DFT results

the study of a defect (r2SCAN, against HSE06's band edges) gives Cd on Sb's site in La3Sb5O12 (I-43m) a defect formation energy (DFE) with EF at the center of the band gap, under defect-favoring growth conditions of 1.48 eV and a defect formation energy E_f (most stable site, EF at mid-gap, growth conditions favoring the defect) of 0.70 eV.

the study of a defect (r2SCAN+rVV10, against HSE06's band edges) gives lithium replacing zinc in rhombohedral InZnAsSe (R3m) a defect formation energy (DFE) with EF at the center of the band gap, under defect-favoring growth conditions of 0.15 eV.

the study of a defect (r2SCAN, against HSE06's band edges) gives interstitial P in zinc-blende CdSe (F-43m) a defect formation energy (DFE) with EF at the center of the band gap, under defect-favoring growth conditions of 2.51 eV and an interstitial E_f at EF = Eg/2 (elemental chemical potential) of 2.51 eV.

the study of a defect (r2SCAN, against HSE06's band edges) predicts that a carbon interstitial defect in monoclinic SnCdCu2Se3S (Cm) has a defect formation energy (DFE) with EF at the center of the band gap, under defect-favoring growth conditions of 3.71 eV and an interstitial E_f at EF = Eg/2 (elemental chemical potential) of 3.71 eV.

the study of a defect (r2SCAN, against HSE06's band edges, with one trapped carrier's self-interaction removed) predicts that a copper interstitial defect in orthorhombic Be2CdSe3 (Fdd2) has a defect formation energy (DFE) with EF at the center of the band gap, under defect-favoring growth conditions of 1.75 eV and an interstitial E_f at EF = Eg/2 (elemental chemical potential) of 1.75 eV.

the study of a defect (r2SCAN, against HSE06's band edges) predicts that Mg on Ga's site in wurtzite GaN (P63mc) has a defect formation energy (DFE) with EF at the center of the band gap, under defect-favoring growth conditions of 0.82 eV.

the study of a defect (r2SCAN+rVV10, against HSE06's band edges) predicts that phosphorus replacing tellurium in hexagonal cadmium(II) telluride has a defect formation energy (DFE) with EF at the center of the band gap, under defect-favoring growth conditions of 0.48 eV.

the study of a defect (r2SCAN, against HSE06's band edges) gives aluminum replacing germanium in tetragonal ZnBeGe2As4 (I-42m) a defect formation energy (DFE) with EF at the center of the band gap, under defect-favoring growth conditions of 0.18 eV.

the study of a defect (r2SCAN, against HSE06's band edges) predicts that a copper interstitial defect in orthorhombic Ba2Si5N8 (Pmn2_1) has a defect formation energy (DFE) with EF at the center of the band gap, under defect-favoring growth conditions of 3.08 eV and a copper interstitial defect formation energy relative to the pure element, with the Fermi level at midgap of 3.08 eV.

the study of a defect (r2SCAN+rVV10, against HSE06's band edges) predicts that Ti on Ge's site in GeAs4Se7 (P-3m1) has a defect formation energy (DFE) with EF at the center of the band gap, under defect-favoring growth conditions of 0.12 eV.

the study of a defect (r2SCAN+rVV10, against HSE06's band edges, with one trapped carrier's self-interaction removed) gives indium replacing cadmium in orthorhombic Zn4CdTe4Se (Imm2) a defect formation energy (DFE) with EF at the center of the band gap, under defect-favoring growth conditions of 0.33 eV and a defect formation energy E_f (most stable site, EF at mid-gap, growth conditions favoring the defect) of 0.33 eV.

the study of a defect (r2SCAN, against HSE06's band edges, with one trapped carrier's self-interaction removed) predicts that a fluorine interstitial defect in cubic silicon dicarbodiimide (Pn-3m) has a defect formation energy (DFE) with EF at the center of the band gap, under defect-favoring growth conditions of 0.78 eV and an interstitial E_f at EF = Eg/2 (elemental chemical potential) of -2.78 eV.

the study of a defect (r2SCAN, against HSE06's band edges) predicts that a copper interstitial defect in trigonal SnGa5La3O14 (P321) has a defect formation energy (DFE) with EF at the center of the band gap, under defect-favoring growth conditions of 1.52 eV and a copper interstitial defect formation energy relative to the pure element, with the Fermi level at midgap of 1.52 eV.

the study of a defect (r2SCAN, against HSE06's band edges) predicts that a carbon interstitial defect in rhombohedral AlGaAsP (R3m) has a defect formation energy (DFE) with EF at the center of the band gap, under defect-favoring growth conditions of 4.00 eV and an interstitial E_f at EF = Eg/2 (elemental chemical potential) of 4.00 eV.

the study of a defect (r2SCAN, against HSE06's band edges) gives Sb on S's site in CuCdAlS3 (Cm) a defect formation energy (DFE) with EF at the center of the band gap, under defect-favoring growth conditions of 1.40 eV.

the study of a defect (r2SCAN, against HSE06's band edges) gives a nickel interstitial defect in rutile titanium(IV) oxide (P4_2/mnm) a defect formation energy (DFE) with EF at the center of the band gap, under defect-favoring growth conditions of -0.37 eV and an interstitial E_f at EF = Eg/2 (elemental chemical potential) of -0.37 eV.

the study of a defect (r2SCAN, against HSE06's band edges) gives interstitial Ni in Zn2GaO2N (Cmc21) a defect formation energy (DFE) with EF at the center of the band gap, under defect-favoring growth conditions of 3.46 eV and an interstitial E_f at EF = Eg/2 (elemental chemical potential) of 2.36 eV.

the study of a defect (r2SCAN, against HSE06's band edges, with one trapped carrier's self-interaction removed) gives a silver interstitial defect in rhombohedral WLa6O12 (R-3) a defect formation energy (DFE) with EF at the center of the band gap, under defect-favoring growth conditions of 2.09 eV and an interstitial E_f at EF = Eg/2 (elemental chemical potential) of 2.09 eV.

the study of a defect (r2SCAN, against HSE06's band edges) predicts that P on S's site in AgIn5S8 (F-43m) has a defect formation energy (DFE) with EF at the center of the band gap, under defect-favoring growth conditions of 1.40 eV.

the study of a defect (r2SCAN+rVV10, against HSE06's band edges, with one trapped carrier's self-interaction removed) gives lithium replacing magnesium in cubic ordered Mg0.25Cd0.75Te (P-43m) a defect formation energy (DFE) with EF at the center of the band gap, under defect-favoring growth conditions of 0.21 eV.

the study of a defect (r2SCAN, against HSE06's band edges) predicts that calcium replacing lutetium in M'-lutetium orthotantalate has a defect formation energy (DFE) with EF at the center of the band gap, under defect-favoring growth conditions of -0.08 eV.

the study of a defect (r2SCAN, against HSE06's band edges) predicts that nitrogen replacing oxygen in pyrite-type magnesium dioxide has a defect formation energy (DFE) with EF at the center of the band gap, under defect-favoring growth conditions of 4.05 eV.

the study of a defect (r2SCAN, against HSE06's band edges) predicts that Ti on Ga's site in Ag2Ga2SeS3 (C2) has a defect formation energy (DFE) with EF at the center of the band gap, under defect-favoring growth conditions of 0.74 eV and a defect formation energy E_f (most stable site, EF at mid-gap, growth conditions favoring the defect) of 0.74 eV.

the study of a defect (r2SCAN+rVV10, against HSE06's band edges) gives a fluorine interstitial defect in tetragonal In3Hg2Ag3Te8 (P-4) a defect formation energy (DFE) with EF at the center of the band gap, under defect-favoring growth conditions of 0.68 eV and an interstitial E_f at EF = Eg/2 (elemental chemical potential) of -2.70 eV.